First-principles data

Compound & Case & Method & Distance between the Al-Ni neighbours that the load stretches most (at 0% strain) [Å] & Radius of the largest void, to the nearest nucleus (at 0% strain) [Å] \\
\hline
Σ5 (210)[001] symmetric tilt grain boundary in CsCl-type NiAl & pulled along its normal at 0 K with the lateral lattice held, 88-site bicrystal 5.7 Å across at its narrowest with boundaries 14 Å apart, 450 eV cutoff, strain counted from the clean bicrystal's length & DFT-r2SCAN & 2.64 & 1.9 \\